TaTiPtAl3 (P63mc) / WC (remark: doubtful: it includes the strain energy of another functional's geometry) / alloy formation enthalpy from the P63/mmc parent compounds Ta2PtAl3 and Ti2PtAl3 13.53 meV/atom